When K$_2$Am$_2$Ti$_3$O$_{10}$ in Fmm2, #42 is calculated with r2SCAN meta-GGA, the formation enthalpy is -3.11 eV/atom.
When BaScNi$_4$P$_4$ in P4/mmm, #123 is calculated with r2SCAN meta-GGA, the formation enthalpy is -0.94 eV/atom.
When Cs$_3$Cr$_2$I$_9$ in R-3c, #167 is calculated with r2SCAN+U+rVV10, the formation enthalpy is -1.11 eV/atom.
We ran r2SCAN meta-GGA on Mn$_3$N$_4$ in Pnma, #62 and found that its formation enthalpy is -0.32 eV/atom.
When Dy$_5$Au$_2$Bi in I4/mcm, #140 is calculated with r2SCAN meta-GGA, the formation enthalpy is -0.82 eV/atom.
When NiCu$_2$Sn$_4$ in C2/m, #12 is calculated with r2SCAN meta-GGA, the formation enthalpy is -0.02 eV/atom.
We ran r2SCAN meta-GGA on ScZr$_5$Ru$_4$ in P4/mmm, #123 and found that its formation enthalpy is -0.54 eV/atom.
We ran r2SCAN+rVV10 on Rb$_3$K$_3$HgBr$_8$ in R-3m, #166 and found that its formation enthalpy is -1.68 eV/atom.
When Cs$_4$P$_2$Se$_6$·4H$_2$O in Pnnm, #58 is calculated with r2SCAN meta-GGA, the formation enthalpy is -1.03 eV/atom.
We ran r2SCAN meta-GGA on ordered Rb$_{0.25}$K$_{0.75}$H in I4/mmm, #139 and found that its formation enthalpy is -0.28 eV/atom.
When TlPbNdBr6 in P-31c is calculated with r2SCAN+rVV10, the formation enthalpy is -1.48 eV/atom.
We ran r2SCAN meta-GGA on NiGeP in P2$_1$/c, #14 and found that its formation enthalpy is -0.28 eV/atom.
When Rb$_2$AsP$_2$ in Fmmm, #69 is calculated with r2SCAN+rVV10, the formation enthalpy is -0.54 eV/atom.
We ran r2SCAN+U on BaAmVO$_4$ in I4mm, #107 and found that its formation enthalpy is -2.92 eV/atom.
When ordered Rb$_{0.25}$K$_{0.5}$Li$_{0.25}$H in Cmcm, #63 is calculated with r2SCAN meta-GGA, the formation enthalpy is -0.29 eV/atom.
We ran r2SCAN+rVV10 on C$_{15}$H$_9$ClO in P2$_1$, #4 and found that its formation enthalpy is -0.03 eV/atom.
When Ca3Y4Se8 in C2/m is calculated with r2SCAN+rVV10, the formation enthalpy is -2.22 eV/atom.
We ran r2SCAN meta-GGA on TaMnFeSn in F-43m, #216 and found that its formation enthalpy is 0.03 eV/atom.
We ran r2SCAN meta-GGA on Sc$_3$Ir$_2$Si$_4$ in C2/m, #12 and found that its formation enthalpy is -0.98 eV/atom.
We ran r2SCAN+rVV10 on RbTcH$_2$Cl$_8$ in P-1, #2 and found that its formation enthalpy is -1.05 eV/atom.
We ran r2SCAN meta-GGA on Ag2Ga in P-62m and found that its formation enthalpy is -0.01 eV/atom.
We ran r2SCAN+rVV10 on CsY$_2$InSe$_4$ in P-6m2, #187 and found that its formation enthalpy is -1.77 eV/atom.
We ran r2SCAN meta-GGA on Ca$_2$Mg$_3$In$_5$ in Ibam, #72 and found that its formation enthalpy is -0.30 eV/atom.
We ran r2SCAN meta-GGA on NiAl$_4$ in C2/c, #15 and found that its formation enthalpy is -0.24 eV/atom.
When BaSrBiO$_4$ in I4mm, #107 is calculated with r2SCAN meta-GGA, the formation enthalpy is -2.19 eV/atom.
When La$_{15}$FeGe$_9$ in P6$_3$mc, #186 is calculated with r2SCAN meta-GGA, the formation enthalpy is -0.73 eV/atom.
We ran r2SCAN+rVV10 on ordered Cs$_{1.5}$Rb$_{0.5}$AuP in Pm, #6 and found that its formation enthalpy is -0.58 eV/atom.
When C$_8$H$_6$Br$_2$O$_2$ in P2$_1$/c, #14 is calculated with r2SCAN+rVV10, the formation enthalpy is -0.23 eV/atom.
We ran r2SCAN meta-GGA on Gd$_5$O$_4$(TeO$_3$)$_2$Br$_3$ in C2/m, #12 and found that its formation enthalpy is -2.77 eV/atom.
We ran r2SCAN meta-GGA on ScAlCr$_2$S$_6$ in R3, #146 and found that its formation enthalpy is -1.33 eV/atom.
When MgMn$_4$Sn$_6$ in I-42m, #121 is calculated with r2SCAN meta-GGA, the formation enthalpy is 0.07 eV/atom.
When Y$_2$Si in P-62m, #189 is calculated with r2SCAN meta-GGA, the formation enthalpy is -0.66 eV/atom.